[r2SCAN] Cr3MnB4 [Pmm2]: calculated E_gap = 0.00 eV
[HSE06] C8H6N2S6 [P2_1/c]: calculated E_gap = 1.05 eV
[r2SCAN] BiCu2Sc2 [P4/mbm]: calculated E_gap = 0.00 eV
[HSE06] Cs3H6Mn [Fm-3m]: calculated E_gap = 0.00 eV
[r2SCAN] SiSn2Ti6 [P-62m]: calculated E_gap = 0.00 eV
[HSE06] Ni3O16Te3Ti2 [Cm]: calculated E_gap = 2.09 eV
[HSE06] Cs2F6MoNa [Fm-3m]: calculated E_gap = 4.49 eV
[HSE06] BrK3Mo2O7 [P6_3/mmc]: calculated E_gap = 4.33 eV
[r2SCAN+rVV10] CeNa5Se4 [Immm]: calculated E_gap = 1.04 eV
[HSE06] Ba3Al2MoO8 [P-3m1]: calculated E_gap = 1.69 eV
[HSE06] La7Y5Nb4O28 [Pm]: calculated E_gap = 4.47 eV
[HSE06] BaKO7Si2Y [P2_1/c]: calculated E_gap = 6.49 eV
[HSE06] Br4Fe3O4Sb2 [Cmce]: calculated E_gap = 2.77 eV
[HSE06] Na4O8Rh3Tl [R-3m]: calculated E_gap = 2.94 eV
[HSE06] C21H15BiO6 [R3]: calculated E_gap = 4.38 eV
[HSE06] Cl6CrHgSb [P312]: calculated E_gap = 2.08 eV
[HSE06] CsS2Sb [P2_1/c]: calculated E_gap = 2.62 eV
[r2SCAN] AsAuN2Ti4 [P-6m2]: calculated E_gap = 0.00 eV
[HSE06] BaO7U2 [I4_1/amd]: calculated E_gap = 4.02 eV
[HSE06] H4O5RbSb [P-1]: calculated E_gap = 5.41 eV
[r2SCAN] LuCoSn [Pnma]: calculated E_gap = 0.00 eV
[HSE06] C18H20Cl6N2O2Pt [P-1]: calculated E_gap = 3.35 eV
[HSE06] Rb2CdP2S6 [P21/c]: calculated E_gap = 3.90 eV
[HSE06] KPuSe4 [P4/nbm]: calculated E_gap = 1.74 eV